crystal, functional, remark, result
CuBSe₂ (101)/tetragonal ZrO₂ (100), r²SCAN+rVV10, -, work of separation 0.808 J/m²; shortest distance across 1.94 Å; interface dipole 1.04 eV
BeTe (110)/Ga₂AsP (100) [zincblende (110)], r²SCAN+rVV10, -, work of separation 1.60 J/m²; shortest distance across 2.14 Å; interface dipole -0.144 eV
Cmce Ba5Sb4(100) on F-43m ScAuSn(100), r²SCAN+rVV10, -, work of separation 1.32 J/m²; shortest distance across 2.84 Å; interface dipole -0.0687 eV
HfIr₃ (111)/KLaTe₂ (0001), r²SCAN+rVV10, this method failed a lab check: work of separation, work of separation 0.404 J/m²